DFT results

At the MS-PBEl level, a neutral Sn-on-Cd antisite in Ag2CdSnSe4 in Pm (32-atom cell, from the pure elements) (remark: doubtful: it includes the strain energy of another functional's geometry) shows a formation energy E_f of 0.11 eV. At the PET-OMAD-S (machine-learned potential) level, a neutral vacancy on the Sn sublattice (12-fold site) in monoclinic Sr3In8Sn3 in C2/m (relative to the pure elements, supercell of 28 atoms) shows a formation energy E_f of 0.43 eV.